Calculated properties

[DFT-r2SCAN] hexagonal zinc indium scandium oxide (Zn4InScO7) (P6_3/mmc, No. 194), +1% biaxial strain in the (0001) plane: electron band mass = 0.24 m₀